DFT results

Task: estimate the DFT-r2SCAN result for a (001)-oriented slab of CsI (about 12 Å thick).
Answer: IP 5.67 eV

Task: estimate the DFT-r2SCAN result for 1T-LiTiS2 (remark: doubtful: it includes the strain energy of another functional's geometry).
Answer: ΔE_f -1.64 eV per atom